Simulation summary

When the complex formed by B incorporated on the Al sublattice and Ca incorporated on the Al sublattice in wurtzite aluminum nitride (P6₃mc, No. 186) (charge 0, spin 1/2, about Cs symmetry, nucleus: Al with 4 N at 1.88 to 1.90 Å, 4.59 Å from the atom with the most spin, mean of 2 alike) is calculated with PBEsol on HSE06 geometries (remark: the isotropic part lacks core polarization), the a_iso(²⁷Al) is 2.84 MHz and the ²⁷Al anisotropic hyperfine constant b (A∥ = a + 2b) is 1.42 MHz.

We ran HSE06 hybrid DFT on Bi incorporated on the Al sublattice in α-alumina (charge +1, spin 1/2, about C3 symmetry, nucleus: Al with 6 O at 1.84 to 2.01 Å, 2.93 Å from the atom with the most spin) (remark: the isotropic part lacks core polarization) and found that its a_iso(²⁷Al) is -3.28 MHz and its ²⁷Al anisotropic hyperfine constant b (A∥ = a + 2b) is 0.31 MHz.